First-principles data

We ran ωB97M-V/C-PCM//B3LYP-D4 on H₃O⁺-assisted cleavage of the Y–O bond by HF in water for the YF₂(H₂O)-OY(OH)₂(H₂O) cluster model of Y₂O₃ (with 3 extra waters treated explicitly, 1 mol L⁻¹ preassembled etchant, metal first coordinates the incoming group) (remark: this method missed its lab check; the change with temperature is unreliable; the metal has fewer neighbors than in many solids, so may react far more easily than its film; the metal may hold too few waters; ωB97M-V's barriers on metals are below measured ones; forms with a further bridge, which can be much lower, were left out) and found that its log10 of the per-bond transition state theory rate in s⁻¹ at 80 °C with 1 M preformed etchant complex is 7.0.

When the aqueous cleavage of the Ge-Ge bond of GeH-Ge at a corner of a ten-atom cage cut from germanium and capped with H, as on a (111) face (a cluster model of germanium) by HF (with 3 extra water molecules treated explicitly, 1 mol L⁻¹ etchant, via a dissociative pathway) is calculated with r²SCAN-D4/SMD//B3LYP-D4 (remark: this method missed its lab check; the change with temperature is unreliable; ωB97M-V's barriers for Ge and SiGe are far above those from measured etch rates), the log10 of the pseudo-first-order Eyring rate constant per bond in s⁻¹ at 80 °C and 1 mol/L etchant is -13.3.

We ran r²SCAN-D4/SMD//B3LYP-D4 on the aqueous oxidation of the Ge-Ge bond of Ge(OGeH3)(GeH3)2-GeH3 (a cluster model of germanium under its native oxide) by H2O2 (+3 explicit H2O, 1 M etchant, 1-step oxidation) (remark: this method missed its lab check; the change with temperature is unreliable; another saddle is lower in this method; ωB97M-V's barriers for Ge and SiGe are far above those from measured etch rates) and found that its log10 of the pseudo-first-order Eyring rate constant per bond in s⁻¹ at 80 °C and 1 mol/L etchant is -4.9.

We ran PBE0-D3(BJ)/SMD//B3LYP-D4 on the aqueous cleavage of the Si-Si bond of Si(SiH3)F2-SiH3 (a cluster model of silicon) by OH⁻ (4 further explicit waters, etchant at 1 mol/L, associative path) (remark: this method missed its lab check; the change with temperature is unreliable) and found that its log10 of the pseudo-first-order Eyring rate constant per bond in s⁻¹ at 80 °C and 1 mol/L etchant is 6.7.

When the oxidation of the Si–H bond in the silicon cluster model SiH(SiH₃)(OH)–H by peracetic acid in water (stepwise oxidative pathway, 1 M etchant, 3 added explicit waters) is calculated with PBE0-D3(BJ)/SMD//B3LYP-D4 (remark: this method missed its lab check; the change with temperature is unreliable), the log10 of the pseudo-first-order Eyring rate constant per bond in s⁻¹ at 80 °C and 1 mol/L etchant is -0.6.

We ran LC-ωPBE-D3(BJ)/SMD//B3LYP-D4 on hydrolytic cleavage of the silicon–oxygen bond of the SiO₂ model compound Si(OSiH₃)F₂-OSiH₃ by H2O in an aqueous medium (no additional explicit waters, 1 M etchant, direct pathway without adduct formation) (remark: this method missed its lab check; the change with temperature is unreliable) and found that its log₁₀(k_TST/s⁻¹) per bond (pure H₂O, 80 °C) is -6.5 and its log₁₀(k_TST/s⁻¹) per bond (pure H₂O, 160 °C) is -3.9.

When the aqueous cleavage of the Si-C bond of Si(OH)3-CH3 (a cluster model of a low-k organosilicate) by OH⁻ (2 further explicit waters, etchant at 1 mol/L, associative path) is calculated with r²SCAN-D4/SMD//B3LYP-D4 (remark: this method missed its lab check; the change with temperature is unreliable; B3LYP-D4 and ωB97M-V disagree, so the saddle may be misplaced), the log10 of the pseudo-first-order Eyring rate constant per bond in s⁻¹ at 80 °C and 1 mol/L etchant is -5.9.

When the breaking of the Ge-O bond in a cluster model of SiGe oxide, Ge(OH)₃-OSiH₃, on reaction with HF in the aqueous phase (cluster-continuum, 1 added explicit waters, etchant at 1 M, addition–elimination via an adduct) is calculated with r²SCAN-D4/SMD//B3LYP-D4 (remark: this method missed its lab check; the change with temperature is unreliable), the log10 of the pseudo-first-order Eyring rate constant per bond in s⁻¹ at 80 °C and 1 mol/L etchant is 6.3.

We ran ωB97M-V/C-PCM//B3LYP-D4 on the aqueous reaction SiF₃-N(SiH₃)₂ + HF₂⁻ (Si–N scission, SiN_x cluster model) (explicit solvation by 2 further H2O, 1 mol dm⁻³ etchant, by an associative mechanism) (remark: this method missed its lab check; the change with temperature is unreliable; ωB97M-V's Si-N barriers are far below those from measured etch rates) and found that its log10 of the pseudo-first-order Eyring rate constant per bond in s⁻¹ at 80 °C and 1 mol/L etchant is 4.6.

We ran r²SCAN-D4/SMD//B3LYP-D4 on H₃O⁺-assisted cleavage of the Si–Ge bond by HF in water for the SiH₂(GeH₃)-GeH₃ cluster model of SiGe (with 3 extra water molecules treated explicitly, 1 mol L⁻¹ preassembled etchant, via an associative pathway) (remark: this method missed its lab check; the change with temperature is unreliable; ωB97M-V's barriers for Ge and SiGe are far above those from measured etch rates) and found that its log10 of the per-bond transition state theory rate in s⁻¹ at 80 °C with 1 M preformed etchant complex is -8.4.

When the aqueous cleavage of the Ge-O bond of Ge(OGeH3)(OH)2-OGeH3 (a cluster model of GeO2) by OH⁻ (3 further explicit waters, etchant at 1 mol/L, associative path) is calculated with PBE0-D3(BJ)/SMD//B3LYP-D4 (remark: this method missed its lab check; the change with temperature is unreliable), the log10 of the pseudo-first-order Eyring rate constant per bond in s⁻¹ at 80 °C and 1 mol/L etchant is 6.3.

We ran LC-ωPBE-D3(BJ)/SMD//B3LYP-D4 on HF₂⁻-mediated Si–Sn bond scission in the SiGeSn model cluster SiH₂(OH)-SnH₃ in water (explicit solvation by 3 further H2O, 1 mol dm⁻³ etchant, by an associative mechanism) (remark: this method missed its lab check; the change with temperature is unreliable; rough, as its top isn't a saddle) and found that its log10 of the pseudo-first-order Eyring rate constant per bond in s⁻¹ at 80 °C and 1 mol/L etchant is 4.0.

We ran r²SCAN-D4/SMD//B3LYP-D4 on NH₂O⁻-mediated Si–Ge bond scission in the SiGe model cluster Si(OH)₃-GeH₃ in water (explicit solvation by 3 further H2O, 1 mol dm⁻³ etchant, by an associative mechanism) (remark: this method missed its lab check; the change with temperature is unreliable; ωB97M-V's barriers for Ge and SiGe are far above those from measured etch rates) and found that its log10 of the pseudo-first-order Eyring rate constant per bond in s⁻¹ at 80 °C and 1 mol/L etchant is 6.3.

We ran PBE0-D3(BJ)/SMD//B3LYP-D4 on Si-Ge bond oxidation by H₂O₂ + HCl in water (SiGe, cluster model Si(OH)₃-GeH₃) (3 extra explicit H2O, preassociated etchant at 1 mol/L, multistep oxidation) (remark: this method missed its lab check; the change with temperature is unreliable; ωB97M-V's barriers for Ge and SiGe are far above those from measured etch rates) and found that its log10 of the per-bond transition state theory rate in s⁻¹ at 80 °C with 1 M preformed etchant complex is 0.0.

When Hf–O bond cleavage in HfF₃-OHf(OH)₃ (a cluster model of HfO₂) by HF in aqueous solution (microsolvated by 3 extra waters, 1 mol/L etchant, metal binds the entering ligand first) is calculated with ωB97M-V/C-PCM//B3LYP-D4 (remark: this method missed its lab check; the change with temperature is unreliable; the metal has fewer neighbors than in many solids, so may react far more easily than its film; the metal may hold too few waters; ωB97M-V's barriers on metals are below measured ones; forms with a further bridge, which can be much lower, were left out), the log10 of the pseudo-first-order Eyring rate constant per bond in s⁻¹ at 80 °C and 1 mol/L etchant is 2.0.

When the wet-etch step in which aqueous HF₂⁻ and NH₄⁺ together break the Ge-Si bond of the SiGe model GeH(SiH₃)(OH)-SiH₃ (reactants plus 3 explicit H2O, preformed etchant complex conc. 1 M, direct non-adduct route) is calculated with ωB97M-V/C-PCM//B3LYP-D4 (remark: this method missed its lab check; the change with temperature is unreliable; ωB97M-V's barriers for Ge and SiGe are far above those from measured etch rates), the log10 of the per-bond transition state theory rate in s⁻¹ at 80 °C with 1 M preformed etchant complex is -10.7.

When the wet-etch step in which aqueous HF₂⁻ and NH₄⁺ together break the Si-N bond of the SiCN model Si(CH₂SiH₃)(OH)₂-NHSiH₃ (with 3 extra water molecules treated explicitly, 1 mol L⁻¹ preassembled etchant, via an associative pathway) is calculated with r²SCAN-D4/SMD//B3LYP-D4 (remark: this method missed its lab check; the change with temperature is unreliable; ωB97M-V's Si-N barriers are far below those from measured etch rates), the log10 of the per-bond transition state theory rate in s⁻¹ at 80 °C with 1 M preformed etchant complex is 3.5.

We ran ωB97M-V/C-PCM//B3LYP-D4 on the aqueous cleavage of the Si-F bond of Si(SiH3)3-F (a cluster model of silicon after a halogen's etch) by HO2⁻ (keeping its O-O bond) (explicit solvation by 3 further H2O, 1 mol dm⁻³ etchant, by an associative mechanism) (remark: this method missed its lab check; the change with temperature is unreliable; another of the molecules may react from a side branch more easily) and found that its log10 of the pseudo-first-order Eyring rate constant per bond in s⁻¹ at 80 °C and 1 mol/L etchant is 6.9.

When OH⁻-mediated Ga–As bond scission in the GaAs model cluster Ga(OH)₂(H₂O)-AsH₂ in water (no further explicit solvent waters, etchant at 1 M, hydrolysis pathway) is calculated with r²SCAN-D4/SMD//B3LYP-D4 (remark: this method missed its lab check; the change with temperature is unreliable; the metal has fewer neighbors than in many solids, so may react far more easily than its film; the metal may hold too few waters; with so few waters the barrier may be far off; ωB97M-V's barriers on metals are below measured ones), the log10 of the pseudo-first-order Eyring rate constant per bond in s⁻¹ at 80 °C and 1 mol/L etchant is -1.3.

When the cleavage of the Ge-N bond by aqueous F⁻ in the GeF₃-NH₂ cluster model of an oxidized Ge nitride surface (explicit solvation by 3 further H2O, 1 mol dm⁻³ etchant, by an associative mechanism) is calculated with PBE0-D3(BJ)/SMD//B3LYP-D4 (remark: this method missed its lab check; the change with temperature is unreliable), the log10 of the pseudo-first-order Eyring rate constant per bond in s⁻¹ at 80 °C and 1 mol/L etchant is 2.5.

When the aqueous cleavage of the Si-Si bond of SiH(OSiH3)(SiH3)-SiH3 (a cluster model of silicon's native oxide) by HF2⁻ with NH4⁺ (with 3 extra water molecules treated explicitly, 1 mol L⁻¹ preassembled etchant, via an associative pathway) is calculated with r²SCAN-D4/SMD//B3LYP-D4 (remark: this method missed its lab check; the change with temperature is unreliable; B3LYP-D4 and ωB97M-V disagree, so the saddle may be misplaced), the log10 of the per-bond transition state theory rate in s⁻¹ at 80 °C with 1 M preformed etchant complex is -0.9.

We ran ωB97M-V/C-PCM//B3LYP-D4 on aqueous-phase H₂SO₅ oxidation of the Si-H bond in Si(OH)₃-H (3 extra explicit H2O, preassociated etchant at 1 mol/L, multistep oxidation) (remark: this method missed its lab check; the change with temperature is unreliable) and found that its log10 of the per-bond transition state theory rate in s⁻¹ at 80 °C with 1 M preformed etchant complex is -3.5 and its log10 of the per-bond transition state theory rate in s⁻¹ at 130 °C with 1 M preformed etchant complex is -2.6.

When the aqueous cleavage of the Si-Si bond of Si(SiH3)3-SiH3 (a cluster model of silicon) by water (helped by H3PO4) (3 further explicit waters, etchant at 1 mol/L, associative path) is calculated with PBE0-D3(BJ)/SMD//B3LYP-D4 (remark: this method missed its lab check; the change with temperature is unreliable), the log10 of the pseudo-first-order Eyring rate constant per bond in s⁻¹ at 80 °C and 1 mol/L etchant is -13.1 and the log10 of the pseudo-first-order Eyring rate constant per bond in s⁻¹ at 160 °C and 1 mol/L etchant is -10.0.

We ran LC-ωPBE-D3(BJ)/SMD//B3LYP-D4 on the aqueous cleavage of the Ti-N bond of Ti(OH)3-NHTi(OH)3 (a cluster model of the oxidised surface of a nitride of Ti) by oxalic acid (microsolvated by 3 extra waters, 1 mol/L etchant, metal binds the entering ligand first) (remark: this method missed its lab check; the change with temperature is unreliable; the metal has fewer neighbors than in many solids, so may react far more easily than its film; the metal may hold too few waters; ωB97M-V's barriers on metals are below measured ones; forms with a further bridge, which can be much lower, were left out) and found that its log10 of the pseudo-first-order Eyring rate constant per bond in s⁻¹ at 80 °C and 1 mol/L etchant is 7.9.

When the aqueous cleavage of the Si-N bond of Si(OSi(OH)3)(OH)2-NHSiH3 (a cluster model of nitride with silica on it) by H2F3⁻ (explicit solvation by 3 further H2O, 1 mol dm⁻³ etchant, by an associative mechanism) is calculated with r²SCAN-D4/SMD//B3LYP-D4 (remark: this method missed its lab check; the change with temperature is unreliable; ωB97M-V's Si-N barriers are far below those from measured etch rates), the log10 of the pseudo-first-order Eyring rate constant per bond in s⁻¹ at 80 °C and 1 mol/L etchant is 7.7.

We ran r²SCAN-D4/SMD//B3LYP-D4 on H₃O⁺-assisted cleavage of the Si–N bond by H₃PO₄ in water for the Si(CH₃)₂(NH₂)-NHSiH₃ cluster model of SiCN (with 3 extra water molecules treated explicitly, 1 mol L⁻¹ preassembled etchant, via an associative pathway) (remark: this method missed its lab check; the change with temperature is unreliable; the vibrations don't confirm a saddle; ωB97M-V's Si-N barriers are far below those from measured etch rates) and found that its log10 of the per-bond transition state theory rate in s⁻¹ at 80 °C with 1 M preformed etchant complex is 9.1 and its log10 of the per-bond transition state theory rate in s⁻¹ at 160 °C with 1 M preformed etchant complex is 9.9.

We ran PBE0-D3(BJ)/SMD//B3LYP-D4 on the aqueous cleavage of the Si-O bond of Si-OH at a corner of the cube Si8O12, whose other corners bear H (a cluster model of SiO2) by water (helped by H3PO4) (explicit solvation by 3 further H2O, 1 mol dm⁻³ etchant, by an associative mechanism) (remark: this method missed its lab check; the change with temperature is unreliable) and found that its log10 of the pseudo-first-order Eyring rate constant per bond in s⁻¹ at 80 °C and 1 mol/L etchant is -0.8 and its log10 of the pseudo-first-order Eyring rate constant per bond in s⁻¹ at 160 °C and 1 mol/L etchant is -0.4.

We ran r²SCAN-D4/SMD//B3LYP-D4 on the splitting of InF₂(H₂O)-OIn(OH)₂(H₂O) (In₂O₃ model cluster) at the In–O bond by H₂O₂ (its O–O bond remaining unbroken) under aqueous conditions (microsolvated by 3 extra waters, 1 mol/L etchant, metal binds the entering ligand first) (remark: this method missed its lab check; the change with temperature is unreliable; a structure keeps a stray imaginary mode; the metal has fewer neighbors than in many solids, so may react far more easily than its film; the metal may hold too few waters; ωB97M-V's barriers on metals are below measured ones; forms with a further bridge, which can be much lower, were left out) and found that its log10 of the pseudo-first-order Eyring rate constant per bond in s⁻¹ at 80 °C and 1 mol/L etchant is 6.7.

We ran ωB97M-V/C-PCM//B3LYP-D4 on the aqueous-phase reaction of HF₂⁻ with Ge(GeH₃)(OH)₂-GeH₃ (Ge cluster model) that breaks the Ge-Ge bond (no added explicit water, 1 mol L⁻¹ etchant, associative reaction path) (remark: this method missed its lab check; the change with temperature is unreliable; with so few waters the barrier may be far off; ωB97M-V's barriers for Ge and SiGe are far above those from measured etch rates) and found that its log10 of the pseudo-first-order Eyring rate constant per bond in s⁻¹ at 80 °C and 1 mol/L etchant is -2.3.

When Si–H bond scission by NH₂O⁻(aq) in the Si(OSiH₃)(SiH₃)₂–H cluster representing the native oxide of Si (explicit solvation by 3 further H2O, 1 mol dm⁻³ etchant, by an associative mechanism) is calculated with PBE0-D3(BJ)/SMD//B3LYP-D4 (remark: this method missed its lab check; the change with temperature is unreliable), the log10 of the pseudo-first-order Eyring rate constant per bond in s⁻¹ at 80 °C and 1 mol/L etchant is 3.5.

We ran PBE0-D3(BJ)/SMD//B3LYP-D4 on the silicon nitride wet-etch step in which H2O cleaves the Si-N bond of the model cluster Si(NH₂)₃-NH₂ in aqueous solution (associative mechanism, in pure water, 6 extra water molecules treated explicitly) (remark: this method missed its lab check; the change with temperature is unreliable; ωB97M-V's Si-N barriers are far below those from measured etch rates) and found that its log₁₀(k_TST/s⁻¹) per bond (pure H₂O, 80 °C) is 2.3 and its log₁₀(k_TST/s⁻¹) per bond (pure H₂O, 160 °C) is 2.7.

When Si-Si oxidation in the Si(SiH₃)F₂-SiH₃ silicon cluster model by H₂O₂(aq) (stepwise oxidative pathway, 1 M etchant, 2 added explicit waters) is calculated with DLPNO-CCSD(T)/CBS//B3LYP-D4 plus ωB97M-V/SMD solvation (remark: this method missed its lab check; the change with temperature is unreliable), the log10 of the pseudo-first-order Eyring rate constant per bond in s⁻¹ at 80 °C and 1 mol/L etchant is -0.5.